Simulation summary

Crystal; Symmetry; Case; Functional; Remark; Result
NaGeP; P63mc; -; M11-L; -; hole effective mass m_h* harmonically averaged over directions 0.451 m_0
ZrMnCoGe; F4̄3m; -3% (001) biaxial strain; HSE06; -; "density 8.941 g/cc; nearest-neighbor distance averaged over all atoms 2.560 angstrom; minimum distance from Zr to its nearest neighbors 2.560 angstrom; maximum first-shell Zr–neighbour separation r_max 2.560 angstrom; lattice strain Δd/d_0 of the (001) planes 2.222 %"
InGa₂AlAs₄; P4̄2m; -; r2SCAN; -; calculated bandgap energy 0.94 eV
Zn₂HfSiO₆; R3; -; r²SCAN+D3(BJ)-ATM; -; calculated bandgap energy 4.22 eV
Sc2SiGeTe6; R3; -; rVV10; -; CBM effective mass 0.75 m_0
LuO₃; Cmcm; -2% (001) biaxial strain; PBEsol; without LO-TO splitting; highest Γ-point phonon frequency 1184 cm^-1
Ga₃PNSb; Cm; -; r2SCAN; -; "density 5.326 g/cc; nearest-neighbor distance averaged over all atoms 2.173 angstrom; lattice parameter a 16.64 angstrom; b-axis lattice constant 3.748 angstrom; unit-cell edge length c 7.725 angstrom; β (conventional cell) 103.3 deg"
Zn5Hg3S8; P3m1; -; AM05; doubtful: it includes the strain energy of another functional's geometry; formation energy -0.49 eV per atom